DFT results

Within r2SCAN with HSE06 band edges, a K_Ba center in dibarium trisilicate (P2₁/c, #14) (Wyckoff 4e, fractional coordinates (0.08, 0.23, 0.11), defect formation energy minimized over allowed chemical potentials) (remark: further charges may be stable) is found to have a defect formation energy at mid-gap of -0.11 eV.

An As_Se center in barium diselenide (C2/c, #15) (under the most favorable growth conditions for the defect) was studied in r2SCAN+rVV10 with HSE06 band edges, where its defect formation energy at mid-gap equals 1.64 eV.